| Compound | Symmetry | Theory | Remark | ΔH_mix relative to MgPb4S5 (Immm) and MgPb4Se5 (Immm) [meV/atom] |
|---|---|---|---|---|
| MgPb4Se4S | Immm | HSE | doubtful: it includes the strain energy of another functional's geometry | 1.696 |